Simulation summary

When a C atom (bonded to H, O and 2 C) of intact adsorbed AlMe2(OiPr) on surface-fluorinated (-111)-oriented monoclinic HfO2 (fluorine areal density 18.3 nm⁻²) (coverage 0.76 per nm²) is calculated with PBEsol ΔSCF on r²SCAN+rVV10 geometries (remark: its lab check passed, but had no case like this; the surface is metastable, as it has a lower form; a bond of the surface opens), the C 1s BE (vs. E_vac of the adsorbate-free surface, one-point calibration to experiment) is 293.74 eV.

We ran PBEsol ΔSCF on r²SCAN+rVV10 geometries on a C atom (bonded to H and 2 C) of intact adsorbed RuCp2 on bare (0001) β-Si3N4 (coverage 0.67 per nm²) (remark: its lab check passed, but had no case like this; the surface is metastable, as it has a lower form; partly dissociated, with a bond stretched by over 18%; less sure, as electrons probably drifted into a level that the hole pulls down) and found that its C 1s BE (vs. E_vac of the adsorbate-free surface, one-point calibration to experiment) is 289.98 eV.

We ran PBEsol ΔSCF on r²SCAN+rVV10 geometries on a C atom (bonded to H, O and 2 C; one of 4 alike) of intact adsorbed Hf(OiPr)4 on bare Mo(110) surface (coverage 0.65 per nm²) (remark: its lab check passed, but had no case like this) and found that its C 1s core-level binding energy relative to EF (calibrated against one experimental peak) is 286.34 eV.

When a C atom (bonded to 3 H and C; one of 4 alike) of intact adsorbed SiH2(NEt2)2 on amorphous Al2O3 with 7.2 OH per nm² (coverage 0.45 per nm²) is calculated with r²SCAN ΔSCF on r²SCAN+rVV10 geometries (remark: its lab check passed, but had no case like this; one small patch, and a learned potential made the glass; the surface is metastable, as it has a lower form), the C 1s BE (vs. E_vac of the adsorbate-free surface, one-point calibration to experiment) is 290.15 eV.

When a C atom (bonded to 2 H, N and C) of intact adsorbed AlH3(NEtMe2) on bare Cu(111) (coverage 1.14 per nm²) is calculated with r²SCAN ΔSCF on r²SCAN+rVV10 geometries (remark: its lab check passed, but had no case like this; at best metastable, as a reacted form is lower; the hole is probably overscreened in this small cell), the C 1s core-level binding energy relative to EF (calibrated against one experimental peak) is 286.29 eV.